Simulation summary

optPBE-vdW predicts that Li2PdAl (F-43m) has a density of states within about 0.2 eV of the Fermi energy of 0.379 states/eV per atom, a mean Fermi speed of 8.294 10⁵ m/s, a free-carrier plasma energy averaged over all directions of 7.277 eV and a ρ_0λ averaged over transport directions of 8.418 10⁻¹⁶ Ω m².

TM gives MnCuP4 (P2/m) a density of states within about 0.2 eV of the Fermi energy of 0.360 states/eV per atom.

HISS predicts that ScHf2Ir3 (P4/mmm) has a density of states within about 0.2 eV of the Fermi energy of 0.337 states/eV per atom.

HSE06 predicts that NbPt2 (Cmcm) has a density of states within about 0.2 eV of the Fermi energy of 0.327 states/eV per atom.